Calculated properties

| Formula | Symmetry | System | Method | V/N [Å³/atom] |
|---|---|---|---|---|
| Sn3Ga | Pm-3m | - | PBEsol | 24.6 |
| Cs2NaSbO4 | I-4 | at 0.5 GPa | HSE06 | 21.8 |
| TaCoSi | Pnma | - | WC | 13.0 |
| V2CoNi2Si4 | P3m1 | - | PBEsol | 13.2 |
| Cu3Co5 | Pmm2 | - | MACE-MPA-0 (machine-learned potential) | 11.3 |
| Ir5Zn3 | Cmmm | - | r²SCAN | 14.1 |
| Hg3Zn2S5 | I-4m2 | -0.5% uniaxial strain along [001] | PET-OMat-S (machine-learned potential) | 24.0 |
| W6CoPtNi4 | Amm2 | -1.5% biaxial strain in the (100) plane | OFR2 | 13.1 |